Computed values

r2SCAN on r2SCAN+rVV10 geometries predicts that a surface O atom (bonded to 2 Al, and to Al of the adsorbate; 0.1 Å below the adsorbate-free surface's top heavy atom; one of 2 alike) beside the adsorbed product of the step O-H* + O-AlMe2* → (O)2AlMe* + CH4 (earlier: AlMe3 monomer binds at O-H and loses Me as CH4) on hydroxylated α-Al2O3(0001), with 15.3 bridging OH per nm² (coverage 0.73 per nm²) (remark: the product may have lower forms) has a net Bader charge of the oxygen atom in the ground state of -1.65 e, a QTAIM charge of O in the presence of the core hole, including the hole's charge of -0.93 e and a max–min spread in initial-state O 1s chemical shifts among like atoms of 0.17 eV.
HSE06 on r2SCAN geometries predicts that an O atom (bonded to 3 In; 3.31 Å from the defect) (the lower in coupling of 2 such) at interstitial H (charge +1; as a hydroxyl; nearest metals In at 2.7 Å, In at 2.7 Å, In at 2.7 Å, In at 3.2 Å and In at 3.8 Å) in amorphous In2O3 (remark: such values missed their lab check; a learned potential made the glass; the structure isn't a minimum in HSE06; the sign means little, as η is near 1) has a ¹⁷O quadrupole coupling C_Q (eQV_zz/h) of 4.06 MHz.
r2SCAN gives an In atom (with a share of the trapped electrons; neighbours O at 2.17, 2.17, 2.22 and 2.32 Å; nearest metal Zn at 2.74 Å; 2.77 Å from the defect) at interstitial H (charge -1; as a hydroxyl; nearest metals Zn at 2.4 Å, Zn at 2.5 Å, Zn at 2.7 Å, Zn at 2.8 Å and In at 2.8 Å) in amorphous In-Zn oxide (In:Zn = 1:5) (remark: such values missed their lab check, which had only other elements; a learned potential made the glass; it may ionize in a larger cell; metals trap two of the electrons, and in HSE06 such forms are almost never as stable as charge +1; includes a lasting rearrangement of the glass) a QCC C_Q for In-115 of 139 MHz and a η (EFG) of 0.81.
r2SCAN gives Ta(Zr) in ZrC (Fm-3m) a Ta Bader charge of 2.06 e, a Ta site moment, m(Ta) of 0 Bohr magnetons, a defect relaxation volume of -4.7 Å3 and a shortest Ta-C interatomic distance of 2.28 Å.
optB86b-vdW on r2SCAN geometries predicts that K(Ta) in TaC (Fm-3m) (remark: not checked against measurements) has a solution energy of K relative to bulk K and bulk Ta of 6.48 eV.
HSE06 on r2SCAN geometries gives fluorine interstitial at the As-core 90-degree Shockley partial in GaAs (F-43m) (Burgers vector 1/6⟨112⟩, line along ⟨110⟩, glide plane (111), core structure: glide set, with the double-period reconstruction, one defect per 16.0 Å of line) (remark: the same calculation in r2SCAN missed its lab check in Si; includes the potential of a charged line, which depends on the cell) a binding energy to the dislocation (positive = attractive) at a Fermi level 0.25 eV above the VBM of 1.00 eV and a binding energy to the dislocation (positive = attractive) at a Fermi level 1.11 eV above the VBM of 1.04 eV.
PBE0-D3(BJ)//ωB97X-D3(BJ) predicts that gaseous TePh2 (name: diphenyltellurium) (remark: not checked against measurements; the ion is at best metastable) has an adiabatic EA of 0.04 eV and an anion VDE of 1.45 eV.
RPBE//rev-vdW-DF2 predicts that the reaction Ni(EtCp)* + H* → Ni* + EtCpH* on Al-terminated NiAl(100) (EtCpH: 1-ethylcyclopentadiene) (remark: the saddle is only one stage's, and another may be higher; DFT didn't follow the whole path; the saddle is mainly another motion than the bond's breaking) has an E_TS − E_IS, with the reactants adsorbed separately as the initial state of 2.13 eV.
HSE06 on r2SCAN+rVV10 geometries gives the tetragonal (P42/nmc) phase of ZrO2 doped with Ca on 6.25% of cation sites, with 3.12% of the O sites vacant for charge compensation (in-plane lattice fixed to the polar phase's (001) plane at +2% biaxial strain, most stable orientation of this phase, one Zr30Ca2O62 special quasirandom structure) (remark: not checked against measurements; the polar phase is strongly distorted; the tetragonal cell is distorted, and is tetragonal only on average) a highest occupied level relative to that of the polar Pca2_1 film, aligned at the anions of -0.05 eV and a CBM position referenced to the CBM of the polar Pca21 film, using anion alignment of 0.04 eV.
r2SCAN with a full core hole predicts that an O atom (neighbours Ga at 1.91 Å (which has 3 O), Zn at 1.94 Å (4 O), Zn at 2.11 Å (4 O), Zn at 2.13 Å (4 O); 2.37 Å from the defect) at an O vacancy (charge 0; the missing O was bonded to 2 Ga and 1 Zn; nearest metals Ga at 1.4 Å, Ga at 1.5 Å, Zn at 2.1 Å, Zn at 3.1 Å and Ga at 3.1 Å) in amorphous Ga-Zn mixed oxide with a molar Ga-to-Zn ratio of 2:1 (remark: such values missed their lab check; a learned potential made the glass) has a shift in the O K-edge absorption threshold with respect to the same atom without the defect of -0.39 eV and an E_centroid(with defect) − E_centroid(without defect) for the same atom's O K-edge absorption of 0.00 eV.
r2SCAN+rVV10 predicts that an antiparallel bilayer of H-WTe2 in AbA BaB stacking (sites labeled bottom to top, uppercase for anions and lowercase for cations) (remark: not checked against measurements) has a theoretical VBM–CBM gap of 1.1 eV.
r2SCAN predicts that an In atom (bonded to 6 O; 3.84 Å from the defect) at an O vacancy holding one H (charge -1; as H on metal; the missing O was bonded to 2 In and 1 Ga; nearest metals Ga at 1.9 Å, In at 2.3 Å, In at 2.5 Å, In at 3.6 Å and Ga at 3.7 Å) in amorphous In-Ga mixed oxide with a molar In-to-Ga ratio of 1:1 (remark: such values missed their lab check, which had only other elements; a learned potential made the glass; it may ionize in a larger cell; metals trap two of the electrons, and in HSE06 such forms are almost never as stable as charge +1) has a QCC C_Q for In-115 of -243 MHz and a η (EFG) of 0.77.
RPBE at r2SCAN's lattice predicts that the (N(O)–V(O)) defect complex in rutile GeO2 (P42/mnm) (charge +1, nearly C2v symmetry, local vibrational mode: the only one) (remark: its lab check passed, but had no case like this) has a harmonic vibrational wavenumber of 932 cm⁻¹.
r2SCAN predicts that Ag at the coincidence interface of Mo(110) with TiN(001) (one solute atom per 0.84 nm², matched at 12:10 surface cells, rotated by 26.2°, TiN strained by -1.9% and -4.1%) (remark: not checked against measurements; an idealized interface, with no sites tried inside the TiN; the fracture surfaces are metastable) has a free-surface segregation energy, solute on the TiN fracture surface, referenced to a substitutional site in bulk molybdenum (negative if bound) of -0.43 eV.
PBEsol gives a kink in the A step (close-packed, with a square microfacet) on the (111) surface of Pt (Fm-3m) (unreconstructed, from the vicinal (659) surface with kinks 9.7 Å apart and terraces 9.1 Å wide, mean over the Pt atoms with 9 neighbours within 3.32 Å) an outward relaxation perpendicular to the vicinal surface relative to the bulk-terminated position of 0.00 Å, a mean signed deviation of bond lengths from their bulk values of -0.7 % and an ε_d − E_F (occupied states only) of -2.82 eV.
LAK with a full core hole on r2SCAN geometries predicts that an O atom (neighbours Ga at 1.89 Å (which has 6 O), In at 2.06 Å (5 O), In at 2.11 Å (5 O)) in amorphous In-Ga mixed oxide with a molar In-to-Ga ratio of 1:2 (pristine, quenched model 3, 1 eV broadening, energies calibrated against the measured ZnO peak) (remark: such values missed their lab check; a learned potential made the glass) has a X-ray absorption onset E_onset at the O K edge (0.25 Mb criterion) of 531.74 eV, a centroid energy of the O K-edge absorption spectrum between 528 and 548 eV of 538.75 eV, an O K-edge NEXAFS peak position (1st of 3) of 533.4 eV, an O K-edge photoabsorption peak location (no. 2 of 3) of 537.3 eV and an O K-edge XANES peak position (peak 3 of 3) of 539.7 eV.
rev-vdW-DF2 gives the reaction Ti(CH3)Cl3* + Si* → Ti(CH3)Cl2* + SiCl* on Si-terminated C54-TiSi2(111) precovered with 8.8 Si per nm² (1.36 nm² cell) (remark: this method missed its lab check on clean surfaces' barriers; the barrier may be too low, as DFT didn't follow the whole path; DFT didn't follow the whole path) an E_TS − E_IS, with the reactants adsorbed separately as the initial state of 0.31 eV.
finite-field PBEsol gives those unreacted Si-H bonds that were held in place (3 per cell) around the step N-H* + Hf(NEtMe)4 → N-Hf(NEtMe)3* + HNEtMe on (2×1)-reconstructed Si(100) surface with each dimer capped by one NH2 and one H and all NH2 on the same side of the row (cell covering 1.2 square nanometres) (remark: not checked against measurements; each bond is taken as a local mode) a total IR intensity of their stretching modes before the reaction step (electric field normal to the surface) of 52 km/mol.
r2SCAN predicts that vacancy-mediated migration of tin in RuSi (Pm-3m) (Si-site substitutional–vacancy pair, vacancy also on the Si site) has a QTAIM charge of Sn in the ground-state configuration of 0.79 e, a magnetic moment of the tin atom in the minimum-energy configuration of 0 Bohr magnetons, a relaxation volume Ω_rel of the lowest-energy state of 2.8 Å3, a nearest tin-ruthenium separation in the lowest-energy state of 2.58 Å and a nearest tin-silicon separation in the lowest-energy state of 2.95 Å.
r2SCAN+rVV10 predicts that diamond(111), with one H on each top C atom, after adsorbing 18.3 O per nm² (simulation cell with a 0.88 nm² cross-section parallel to the surface) (remark: this method missed its lab check on level shifts) has a valence band edge of the top half of the slab, referenced to the vacuum level of -4.91 eV.
r2SCAN predicts that an O atom (bonded to 3 In and 1 Zn; 3.66 Å from the defect) at an O vacancy holding two H (charge 0; as two H on metals; the missing O was bonded to 1 In and 2 Zn; nearest metals Zn at 2.0 Å, In at 2.1 Å, Zn at 2.3 Å, In at 3.4 Å and In at 3.4 Å) in amorphous In-Zn mixed oxide with a molar In-to-Zn ratio of 2:1 (remark: not checked against measurements; a learned potential made the glass; with the core hole its sign may differ) has an initial-state chemical shift of the O 1s binding energy from its mean in the defect-free film of -0.16 eV and an initial-state O 1s core-level binding energy shift relative to the same atom in the defect-free structure of -0.04 eV.
LAK on r2SCAN geometries gives an O atom (bonded to 2 Ga and 1 Zn; 2.75 Å from the defect) at interstitial H (charge -1; as a hydroxyl; nearest metals Zn at 2.3 Å, Zn at 2.4 Å, Ga at 2.6 Å, Zn at 2.6 Å and In at 3.0 Å) in amorphous 1:3:6 indium-gallium-zinc oxide (remark: such values missed their lab check; a learned potential made the glass; metals trap two of the electrons, and in HSE06 such forms are almost never as stable as charge +1; includes a lasting rearrangement of the glass) a ¹⁷O quadrupole coupling C_Q (eQV_zz/h) of 4.53 MHz.
rev-vdW-DF2 predicts that the band of the bend of OH bonded to In and Zn (the higher in wavenumber of 2 such; one mode per cell) at the reacting site after the step O-H* + O-SiH2(NHtBu)* → (O)2SiH2* + tBuNH2 (earlier: SiH2(NHtBu)2 binds at O-H and loses NHtBu as tBuNH2) on amorphous InGaZnO4 with 6.9 OH per nm² (1.2 nm² cell) (remark: such values missed their lab check in r2SCAN+rVV10; one small patch, and a learned potential made the glass; the product may have lower forms) has an ω_harm of 857 cm⁻¹.
r2SCAN predicts that vacancy-trapped fluorine in Au (Fm-3m) (remark: not checked against measurements; it has a very soft mode at the vacancy, so its vibrations are rough) has a common logarithm of the vacancy content per matrix atom that puts half of the F in F–vacancy complexes at 100 °C of -19.8, a common logarithm of the vacancy content per matrix atom that puts half of the F in F–vacancy complexes at 400 °C of -11.6 and a common logarithm of the vacancy content per matrix atom that puts half of the F in F–vacancy complexes at 800 °C of -7.9.
one-shot HSE06 on r2SCAN+rVV10 orbitals and geometries predicts that a free-standing (10-11) film of 6 cation layers cut from hexagonal (P-3m1) La2O3 (indexed on a 3.9 × 3.9 × 6.1 Å cell, 2×1 cell, with 3 HF taken up on each face per 55 Å² cell) (remark: not checked against measurements; sensitive to the arrangement of H; the k-mesh can miss a band edge) has an average ionization potential of the two surfaces of 6.96 eV, an E_vac − E_CBM averaged over both faces of 1.40 eV and a theoretical VBM–CBM gap (counting any surface states) of 5.6 eV.
HSE06 gives O-vacancy defect near the interface between HfO2 and GaAs(110) (3.2 Å into amorphous HfO2 from interface 1, the upper GaAs(110) face against HfO2, site bonded to 4 Hf) (remark: one site in one model; a lower structure may be missing; this method missed its lab check) a Franck–Condon (vertical) charge transition level, +2 → +1, above the GaAs valence band edge of 1.40 eV, a lattice relaxation energy following the vertical +2 → +1 transition of 1.03 eV and a mass-weighted displacement ΔQ between charge states +2 and +1 of 5.8 amu^½ Å.
transition-state theory on HSE06-D3(BJ)//r2SCAN+rVV10 predicts that the etch step (*Ge)(*Si)GeF2 + HF(g) → (*Ge)GeF3 + *SiH (HF breaking the Ge-Si back bond; once the site has reacted with 1 HF) on Si0.5Ge0.5(100)-(2×1), with one H on each dimer atom (at the Ge that starts bonded to F at 1.75, F at 1.77, Si at 2.39 and Ge at 2.43 Å, whose 2.39 Å bond breaks, 1.22 nm² cell) (remark: r2SCAN+rVV10 missed its lab check on barriers; one random arrangement of the alloy) has a log10 of the rate of passage through the TS in s⁻¹ per free site from the gas-phase reactant at 1 Torr and 25 °C of -24.2, a log10 of the rate of passage through the TS in s⁻¹ per free site from the gas-phase reactant at 1 Torr and 250 °C of -12.5, a log10 of the rate of passage through the TS in s⁻¹ per free site from the gas-phase reactant at 1 Torr and 600 °C of -6.2, a common logarithm of the rate coefficient in s⁻¹ for crossing the barrier from the adsorbed state at 25 °C of -20.3, a common logarithm of the rate coefficient in s⁻¹ for crossing the barrier from the adsorbed state at 250 °C of -6.3 and a common logarithm of the rate coefficient in s⁻¹ for crossing the barrier from the adsorbed state at 600 °C of 1.2.
DD-PBE0 on HSE06 geometries gives the (B(Ga)–Fe(Ga)) defect complex in hexagonal GaN (charge +1, spin 3, about C1 symmetry, nucleus: Ga with 4 N at 1.93 to 1.94 Å, 4.49 Å from the atom with the most spin) (remark: a state with opposed spins is lower; not HSE06's ground state; the isotropic part lacks core polarization) a Fermi contact term for ⁶⁹Ga of -15.9 MHz and a Ga-69 dipolar hyperfine constant A_dip (A∥ = A_iso + 2A_dip) of 0.21 MHz.
r2SCAN gives Cu substituting for Al at the coincidence interface of NiAl(110) with bcc Ta(110) (Γ = 1/0.70 atoms/nm², 2:3 interface supercell, twisted by 0°, Ta lattice strained 0.1% and 0.1%) (remark: this method missed its lab check; an idealized interface, with no sites tried inside the Ta; the conductor would break within itself first) a change in ideal work of separation per segregant atom, Rice-Wang thermodynamic model, segregant on the Ta fracture surface (negative if embrittling) of 1.53 eV and a segregation-induced change in ideal work of fracture per unit area, solute ending up on the Ta fracture surface of 0.35 J m⁻².
LC-ωPBE-D3(BJ)/SMD//B3LYP-D4 gives neutral Si–Ge bond hydrolysis in Si(GeH3)(OH)2–GeH3 (SiGe cluster model) in water (1 extra explicit H2O, pure water with no added etchant, direct, adduct-free) (remark: this method missed its lab check) a Gibbs free energy of the reactant complex relative to the separated reactants at 25 °C of 14.4 kJ/mol, a ΔG‡(TS1) from separated reactants for Si–O formation, Si–Ge cleavage and H transfer at 25 °C of 106.0 kJ/mol, a Gibbs free energy of the intermediate (bond cleaved, new group on the central atom) relative to the separated reactants at 25 °C of 101.8 kJ/mol, a Gibbs free energy of the second transition state (H transfer) relative to the separated reactants at 25 °C of 101.1 kJ/mol and a relative Gibbs energy of the post-reaction complex (25 °C, separated reactants as zero) of -76.7 kJ/mol.
r2SCAN-D4/SMD//B3LYP-D4 gives neutral Si–O bond hydrolysis in Si(OH)F2–OSiH3 (SiO2 cluster model) in water (associative mechanism, in pure water, 4 extra water molecules treated explicitly) (remark: this method missed its lab check; the change with temperature is unreliable) a decadic logarithm of the Eyring–Polanyi rate per bond in s⁻¹ at 80 °C in neat water of 6.3 and a decadic logarithm of the Eyring–Polanyi rate per bond in s⁻¹ at 160 °C in neat water of 5.7.
RPBE+D4 predicts that diffusion of the interstitial O along the coincidence interface of Al-terminated θ-CuAl2(001) with two sheets of graphene (3:20 surface unit cell match, twist angle 15°, graphene strain 3.5% and -0.4%) (remark: the same calculation in r2SCAN missed its lab check; an idealized interface; its electronic state is unsure; its dispersion energy is unsure) has a ΔE_m ([010]) of 1.64 eV, a ΔE_m ([-100]) of 1.64 eV, a migration barrier along the easiest direction, referenced to bulk of 0.33 eV and a migration barrier in the easiest direction minus the bulk's, plus the segregation energy of -0.31 eV.